Computed values

one Cr atom on free-standing pristine monolayer 1H-MoS2, at 6% biaxial tension; RPBE on r2SCAN+rVV10 geometries (remark: the same calculation in r2SCAN+rVV10 missed its lab check); binding energy (at its deepest site, against the free atom, positive if bound): 1.45 eV; energy relative to the free atom (at the transition state for passing through): -0.52 eV
initially clean W(110) after adsorption of 4.7 Br atoms per nm², A = 0.85 nm² per surface cell; r2SCAN+rVV10; number of broken back bonds in the cell: 0
amorphous oxide with a metal composition of In:Ga:Zn = 5:1:6, O atom (bonded to 4 Zn at 1.95 to 2.07 Å), pristine, quenched model 5; HSE06 on r2SCAN geometries (remark: such values missed their lab check; a learned potential made the glass); quadrupole coupling C_Q of ¹⁷O: 2.11 MHz
a free-standing (010) film of 4 cation layers cut from polar orthorhombic (Pca21) Hf0.5Zr0.5O2, polar axis c, Hf and Zr in alternate planes, with 2 × (O replaced by 2 F) on each face per 27 Å² cell; r2SCAN on r2SCAN+rVV10 geometries (remark: not checked against measurements; the bare film is only metastable; it may have no barrier to the lower form; only metastable); energy change from the bare film (per O replaced by 2 F, taking up HF and giving off H2O, negative if favorable): -2.530 eV
diffusion of the pair of substitutional Co and a vacancy on Si sites along the (131) twin boundary in C54 TiSi2, with a the shortest axis and c the longest; DFT (PBEsol) (remark: not checked against measurements); migration barrier (along [10-1]): 1.81 eV; migration barrier (in the plane, perpendicular to [10-1]): 1.81 eV; migration barrier in the easiest direction minus the bulk's: 1.03 eV; migration barrier in the easiest direction minus the bulk's, plus the segregation energy: -1.18 eV
CuAu-I ordered In0.5Ga0.5As, V_Ga-Si_In associate, net charge -2 e, In/Ga ordering on alternate (001) planes, unlike the near-random real alloy; r2SCAN meta-GGA; Bader charge of In (mean over 2 atoms 5.4 Å from the defect's centre): 0.67 e; Bader charge of Ga (mean over 2 atoms 5.4 Å from the defect's centre): 0.64 e; Bader charge of In (one atom 6.1 Å from the defect's centre): 0.68 e
surface reaction CH3CH2I_ads → CH3CHI_ads + H_ads on Rh(111) with 3.0 × 10¹⁴ cm⁻² of preadsorbed CH2CHCH2, lateral cell area: 1.01 nm²; rev-vdW-DF2 (remark: this method missed its lab check on clean surfaces' barriers; the barrier may be too high, as the path starts above the reactants' lowest state; any barrier to entering the layer is left out); energy of the transition state relative to the gas-phase reactant: 0.00 eV
Zn2SnO4 (P4122) with Ce on 12.5% of the Sn sites (1.5×10²¹ cm⁻³), periodic array of neutral dopants, at the undoped r2SCAN lattice, no spin-orbit coupling; r2SCAN meta-GGA (remark: not checked against measurements); mean energy of the lowest Ce f level in the conduction band (above the valence band edge): 2.24 eV; bottom of the lowest Ce f level in the conduction band (above the valence band edge): 2.23 eV; top of the lowest Ce f level in the conduction band (above the valence band edge): 2.24 eV; filling of the lowest Ce f level in the conduction band: 0.0 %; share on Ce of the lowest Ce f level in the conduction band: 99 %
amorphous indium-gallium oxide (3:1 In:Ga), O atom (bonded to 4 In at 2.13 to 2.64 Å), pristine, quenched model 8; r2SCAN meta-GGA (remark: such values missed their lab check; a learned potential made the glass); quadrupole coupling C_Q of ¹⁷O: 4.23 MHz; field-gradient asymmetry η: 0.40
pristine α-Al2O3(0001), C atom (in C6H16NSi; bonded to 3 H and C; one of 4 alike) of the adsorbed product of the step SiH3* → SiH2* + H* (earlier: SiH3(NiPr2) dissociates at its bond to NiPr2), areal coverage of 0.73 per square nanometer; r2SCAN on r2SCAN+rVV10 geometries (remark: the product may have lower forms); Bader charge of C (ground state): -0.04 e; Bader charge of C (with the core hole, counting its charge): -1.13 e; adsorbate's gain of Bader electrons with the core hole (which overstates the charge transfer): 0.09; range of the initial-state C 1s shifts over the like atoms (highest less lowest): 0.40 eV
amorphous gallium-zinc oxide (2:1 Ga:Zn), O atom (bonded to 2 Ga and 1 Zn at 1.83 to 1.91 Å), pristine, quenched model 7; HSE06 on r2SCAN geometries (remark: such values missed their lab check; a learned potential made the glass); quadrupole coupling C_Q of ¹⁷O: 4.18 MHz
(101) facet of SiO2 in the α-cristobalite phase capped with 4.9 F per nm², N atom (bonded to 2 H and N, and to Si of the surface) of intact adsorbed N2H4, areal coverage of 0.61 per square nanometer; r2SCAN on r2SCAN+rVV10 geometries; Bader charge of N (ground state): -0.90 e; Bader charge of N (with the core hole, counting its charge): -0.99 e; adsorbate's gain of Bader electrons with the core hole (which overstates the charge transfer): 0.14
Co(iPr-amd)2/SiH4 thermal ALD of CoSi2 on Co/Si-terminated CoSi2(110), doses: 10 Pa for 2 s then 100 Pa for 10 s, with 5 s purges, iPr-amd: N,N'-diisopropylacetamidinate; a mean-field microkinetic model on RPBE//rev-vdW-DF2 (worse than guessing on published processes) (remark: this model missed its lab check; the precursor already loosens a ligand as it lands; the model has no sink for the precursor's carbon, so any that stays limits growth; the precursor may be bound too weakly, as this method favours another spin; no growth of CoSi2; that may be false, as this functional puts deposition too far uphill; not yet steady); net Co growth per cycle (100 °C): 0.00 atoms/nm²; net Si growth per cycle (100 °C): 0.0081 atoms/nm²
acid hydrolysis of the W–O bond in the WO3 cluster model WO2(OH)-OWO2OH by aqueous H3O⁺, hydrolysis, 1 extra explicit water, 1 M etchant; ωB97M-V/C-PCM//B3LYP-D4 (remark: this method missed its lab check; rough, as its top isn't a saddle; the metal has fewer neighbors than in many solids, so may react far more easily than its film; the metal may hold too few waters; with so few waters the barrier may be far off; ωB97M-V's barriers on metals are below measured ones; forms with a further bridge, which can be much lower, were left out); Gibbs energy barrier at 25 °C (largest rise from the reactants or any minimum reached first): 70.9 kJ/mol; log10 of the Eyring rate per bond in s⁻¹ (25 °C, 1 mol/L of etchant): 0.4
amorphous indium-zinc oxide (2:1 In:Zn), O atom (of a hydroxyl; neighbours Zn at 1.98 Å (which has 4 O), In at 2.23 Å (6 O), In at 2.27 Å (6 O); H at 0.969 Å; 0.97 Å from the defect) at an O vacancy holding two H (charge +2; as one H on metal and a hydroxyl; the missing O was bonded to 3 In and 1 Zn; nearest metals In at 2.1 Å, In at 2.1 Å, In at 2.6 Å, Zn at 2.9 Å and In at 3.2 Å); HSE06 on r2SCAN geometries (remark: such values missed their lab check; a learned potential made the glass); quadrupole coupling C_Q of ¹⁷O: -5.86 MHz; field-gradient asymmetry η: 0.24
third transition state in the aqueous cleavage of the Si-Si bond of Si(OH)F-Si on an edge of a ten-atom cage cut from silicon and capped with H, as on a (100) face (a cluster model of silicon) by acid hydrolysis with H3O⁺, 3 further explicit waters, etchant at 1 mol/L, associative path; at this point: Si-Si breaks; ωB97M-V/SMD//B3LYP-D4; Si-Si Wiberg bond order (bond to the leaving group): 0.07; intrinsic atomic orbital charge on the central Si: 1.57 e; intrinsic atomic orbital charge on the leaving Si: -0.43 e
interstitial H in amorphous In-Sb oxide (In:Sb = 5:1); HSE06 hybrid DFT (remark: a learned potential made the glass; probably too shallow; leaves out levels buried in the valence band); standard deviation over sites of the filled Kohn-Sham level of H (charge -1): 0.18 eV
amorphous indium-gallium oxide (1:2 In:Ga), O atom (bonded to 2 In and 2 Ga; 2.73 Å from the defect) at an O vacancy (charge +2; the missing O was bonded to 2 In and 1 Ga; nearest metals In at 2.2 Å, In at 2.3 Å, Ga at 2.8 Å, Ga at 3.3 Å and Ga at 3.5 Å); r2SCAN meta-GGA (remark: such values missed their lab check; a learned potential made the glass; includes a lasting rearrangement of the glass; the sign means little, as η is near 1); quadrupole coupling C_Q of ¹⁷O: 3.96 MHz; field-gradient asymmetry η: 0.90
Al1 N1, V_N-Be_Al associate, +1 charge state, S = 1/2, symmetry close to Cs; DD-PBE0 on HSE06 geometries; net spin on all the Al atoms: 0.68 electrons; net spin on all the Be atoms: 0.05 electrons; net spin on all the N atoms: 0.27 electrons
N1 Nb1 (space group P-6m2, hexagonal), vacancy-mediated migration of Sb, N-site substitutional–vacancy pair, vacancy also on the N site; optB86b-vdW on r2SCAN geometries (remark: not checked against measurements; a structure wasn't relaxed in its final electronic state; activation energies built on it missed their lab check); migration barrier (within the (001) plane): 3.91 eV; upper bound on the migration barrier (in all three dimensions): 4.98 eV; top of the highest hop in which the guest moves (above the lowest guest-vacancy pair): 3.91 eV
amorphous oxide with a metal composition of In:Ga:Zn = 1:4:1, O atom (bonded to 1 In and 2 Ga; 3.26 Å from the defect) at interstitial H (charge -1; as a hydroxyl; nearest metals Ga at 2.4 Å, Zn at 2.4 Å, Ga at 2.5 Å, Ga at 2.5 Å and In at 2.8 Å); r2SCAN meta-GGA (remark: not checked against measurements; a learned potential made the glass; metals trap two of the electrons, and in HSE06 such forms are almost never as stable as charge +1; without the cell's charged background, about 0.2 eV higher per unit of positive charge; with the core hole its sign may differ); initial-state O 1s binding-energy shift (relative to its element's mean in the defect-free film): -0.32 eV; initial-state O 1s binding-energy shift (relative to the same atom without the defect): -0.23 eV
bare GaAs(110) facet, reaction NH3 → NH2* + H* (dissociative adsorption), lateral cell area of 1.35 nm²; transition-state theory on HSE06-D3(BJ)//r2SCAN+rVV10 (remark: r2SCAN+rVV10 missed its lab check on barriers); log10 of the rate of crossing the barrier in s⁻¹ (from the gas at 1 Torr, per free site, 400 °C): -2.9; log10 of the rate constant of crossing the barrier in s⁻¹ (from the adsorbed state, 100 °C): -13.6; log10 of the rate constant of crossing the barrier in s⁻¹ (from the adsorbed state, 200 °C): -7.9; log10 of the rate constant of crossing the barrier in s⁻¹ (from the adsorbed state, 300 °C): -4.2; log10 of the rate constant of crossing the barrier in s⁻¹ (from the adsorbed state, 400 °C): -1.6
rutile TiO2 with 1 Zn for Ti and 2 interstitial H in 16 formula units, lowest arrangement found, stress-free, space group P-1, the ideal rutile cell's axes a ≤ b, single domain at 0 K and fixed strain; r2SCAN+rVV10 with PBEsol's Born charges and ε∞ (remark: this method missed its lab check; the rutile cell can't hold a distortion that may lower it; functionals disagree over twofold along one direction; functionals disagree on whether it's polar; undoped rutile TiO2 comes out much too soft); lowest principal static permittivity: 109; middle principal static permittivity: 153; highest principal static permittivity: 360
monoclinic ZrO2 (space group P2_1/c, monoclinic), Ti_Zr-Hf_Zr associate, charge -2, spin 1, about C1 symmetry, nucleus: Ti with 7 O at 2.15 to 2.34 Å, part of the defect and with the most spin; PBEsol on HSE06 geometries (remark: not checked against measurements); quadrupole coupling eQVzz/h of ⁴⁷Ti: -18.1 MHz
the aqueous cleavage of the Zn-O bond of Zn(OH)(H2O)2-OZn(OH)(H2O)2 (a cluster model of an oxide of In, Ga, Zn or Sn, such as IGZO or ITO) by acid hydrolysis with H3O⁺, 3 further explicit waters, etchant at 1 mol/L, hydrolysis; LC-ωPBE-D3(BJ)/SMD//B3LYP-D4 (remark: this method missed its lab check; the change with temperature is unreliable; the metal has fewer neighbors than in many solids, so may react far more easily than its film; the metal may hold too few waters; ωB97M-V's barriers on metals are below measured ones; forms with a further bridge, which can be much lower, were left out); log10 of the Eyring rate per bond in s⁻¹ (80 °C, 1 mol/L of etchant): 7.1; log10 of the Eyring rate per bond in s⁻¹ (160 °C, 1 mol/L of etchant): 8.2
Sb-site-doped InSb (F-43m) with 2.3×10²⁰ Te atoms per cm³ (1.56% of that sublattice), periodic impurity array (q = 0), undoped r2SCAN+rVV10 latt. params., w/o SOC; TASK on r2SCAN geometries (remark: not checked against measurements; the sampled k-points may miss some valleys); Fermi level above the conduction band edge (undoped host with as many electrons in jellium): 0.898 eV
bare Ru(0001), surface Ru atom (bonded to 9 Ru, and to Hf of the adsorbate; level with the adsorbate-free surface's top heavy atom) beside intact adsorbed HfCp2Cl2, coverage 0.99 per nm²; RPBE ΔSCF on r2SCAN+rVV10 geometries (remark: its lab check passed, but had no case like this; partly dissociated, with a bond stretched by over 18%); core-level Ru 3d5/2 binding-energy shift (relative to the substrate's own line): -0.43 eV
H2/Al3Sc(111) adsorption system (Al/Sc-terminated, 16.4 Al/nm² preadsorbed), lateral cell area: 1.16 nm²; rev-vdW-DF2 (remark: this method missed its lab check on clean surfaces; it binds differently on the clean surface); change in adsorption energy from the clean surface (positive if weaker): 0.22 eV
gaseous MoO(NH2)2, name: diamidooxomolybdenum; binary-encounter-Bethe (BEB) theory on G0W0 levels//ωB97X-D3(BJ) (remark: not checked against measurements; a ground state's spin is unsure); total electron-impact ionization cross section at 8 eV: 0.258 Å²; total electron-impact ionization cross section at 10 eV: 0.778 Å²; total electron-impact ionization cross section at 12 eV: 1.50 Å²; total electron-impact ionization cross section at 15 eV: 3.06 Å²; total electron-impact ionization cross section at 20 eV: 5.76 Å²; total electron-impact ionization cross section at 30 eV: 9.37 Å²
N on O's site in amorphous In-Ga-Zn oxide (In:Ga:Zn = 2:2:1), at an O site originally bonded to Ga at 1.85 Å, Ga at 1.86 Å, In at 2.25 Å; DD-PBE0 (remark: a learned potential made the glass; not checked against measurements, and a related check on crystals missed; a single hole may be bound too weakly; one site in one model; includes a lasting rearrangement of the glass); effective correlation energy U: 0.14 eV
the gas-phase ion-pair formation e⁻ + SbMe2(NEt2) → SbMe(NEt2)⁺ + CH3⁻ + e⁻; B2GP-PLYP-D3(BJ)//ωB97X-D3(BJ) (remark: not checked against measurements); thermochemical threshold energy at 0 K: 8.55 eV
Pt(111) surface reaction step PtF6(s) + Si(CH3)3(s) → PtF5(s) + SiF(CH3)3(s), with (s) denoting an adsorbed surface species; optB88-vdW//rev-vdW-DF2 (remark: the same calculation in rev-vdW-DF2 missed its lab check; the saddle is only one stage's, and another may be higher; a lower minimum lies just before the saddle; DFT didn't follow the whole path); activation barrier from the separately adsorbed reactants: 0.52 eV